DFT results

at 0 K, r2SCAN+rVV10 predicts that SrPbGeSe₄ (space group Ama2) has a largest clamped electro-optic coefficient of 14.95 pm/V, a clamped n³r along the optimal direction of 281.0 pm/V and a maximum clamped n³r/ε (ε along the applied field) of 15.91 pm/V. r2SCAN predicts that Y₂HgH₂ (space group I4/mmm) has a ħω_p (r²SCAN) of 4.02 eV, a r2SCAN resistivity of a square wire of width 8 nm at 300 K of 33.4 μΩ cm, a phonon-limited resistivity at 77 K from the Ziman formula (r2SCAN) of 6.44 μΩ cm, a temperature coefficient of the phonon-limited resistivity at 300 K in r2SCAN of 0.354 % per K, a Drude momentum relaxation time at T = 300 K calculated with r²SCAN of 10.0 fs and a resistivity anisotropy ρ_max/ρ_min of 2.06. r2SCAN predicts that SrCu₂SiSe₄ (space group I222) has an average volume per atom of 23.6 Å^3/atom. r2SCAN, averaged at 300 K gives Cu₂SnS₂ (space group P3̄m1) an average hole effective mass of 0.582 mₑ. r2SCAN+rVV10 gives orthorhombic silicon disulfide a me* of 0.91 mₑ. r2SCAN predicts that Cs2InF5 (space group Cmmm) has a total (electronic + ionic) dielectric constant of 9.2. a calculation of effective masses (r2SCAN on HSE06's structure, without spin-orbit coupling) predicts that InTiO₃ (space group P3̄1m) has an average hole effective mass (r2SCAN) of 0.72 mₑ, an electron density-of-states effective mass of 4.30 mₑ, a minimum directional electron effective mass of 0.87 mₑ, a maximum directional electron effective mass of 1.82 mₑ, an energy separation to the next conduction band at the CBM of 0.52 eV and a hole density-of-states effective mass of 1.06 mₑ. the Bethe-Salpeter equation (on r2SCAN's bands) predicts that Cd₃SCl₄ (space group P3m1) has a Bethe-Salpeter binding energy Eb of the first singlet exciton of 0.342 eV, a splitting between the lowest singlet and the lowest bright exciton of 0.000 meV and a total oscillator strength per unit volume of the lowest-energy bright exciton of 0.52 per nm³.